{"compound": "reaction AlCl* → Al* + Cl* on Al-terminated D023-ZrAl3(110)", "method": "harmonic transition-state theory on r2SCAN+rVV10//rev-vdW-DF2", "remark": "the same calculation in rev-vdW-DF2 missed its lab check on barriers", "log10 of the rate constant of the forward reaction in s⁻¹ at 200 °C": 7.9, "log10 of the rate constant of the forward reaction in s⁻¹ at 300 °C": 8.7, "log10 of the rate constant of the forward reaction in s⁻¹ at 400 °C": 9.2, "base-10 logarithm of the per-site reverse rate constant in s⁻¹ at 300 °C and unit coverages": 6.5, "log10 of the reaction probability per gas-surface collision at 300 °C": 0.0}
{"compound": "OH-terminated amorphous HfO2 (6.7 OH nm⁻²)", "system": "C atom (in C8H25N4Zr; bonded to 3 H and N; one of 8 alike) of reacted Zr(NMe2)4 (turned into C8H25N4Zr (with H from the slab, on Hf and O)), coverage 0.84 × 10¹⁴ cm⁻²", "method": "HSE06 ΔSCF on r2SCAN+rVV10 geometries", "remark": "not checked against measurements; one small patch, and a learned potential made the glass; other products may be lower", "C 1s XPS binding-energy shift referenced to the 8-atom mean for C bonded to 3 H and N in gaseous Zr[N(CH3)2]4 [eV]": -0.46}
{"compound": "the aqueous cleavage of the Ga-O bond of Ga(OH)F(H2O)-OGa(OH)2(H2O) (a cluster model of Ga2O3) by H2O2 (keeping its O-O bond)", "system": "3 further explicit waters, etchant at 1 mol/L, a path on which the metal first binds the new group", "method": "ωB97M-V/SMD//B3LYP-D4", "remark": "this method missed its lab check; includes the metal's uptake of water; the metal may hold too few waters; forms with a further bridge, which can be much lower, were left out", "Gibbs energy ΔG of the post-reactive complex relative to the reactants at infinite separation (25 °C) [kJ/mol]": 9.4}
{"compound": "amorphous HfO2/amorphous InGa3Zn2O8 heterostructure", "system": "O atom (bonded to 2 Ga at 1.86 to 1.93 Å and 1 Hf at 2.09 Å; 2.9 Å from the defect's centre; 0.7 Å into the amorphous InGa3Zn2O8 from the interface) at a Ga vacancy with added 2 H (charge -1; 2.9 Å into the amorphous InGa3Zn2O8 from the interface) in a stack", "method": "HSE06", "remark": "one small model of the interface; includes a wider rearrangement of the stack", "IAO-derived net atomic charge q(O) in the ground state [e]": -0.80}